Calculations on the formation of the NClBr⁺/Br⁻ ion pair in electron collisions with free NClBr₂ molecules with B2GP-PLYP-D3(BJ)//ωB97X-D3(BJ) (remark: not checked against measurements) yield a thermochemical onset at 0 K of 7.58 eV.